compound & theory & minimum adsorbate–surface C–Ru distance [Å] & d$_{max}$(C-N) within the adsorbate [Å] & adsorbate C–C bond length [Å] & adsorbate C–H bond length [Å] \\
\hline
CNC(CH3)NC adsorbate on Ru(0001) & rev-vdW-DF2 & 2.03 & 1.35 & 1.49 & 1.10 \\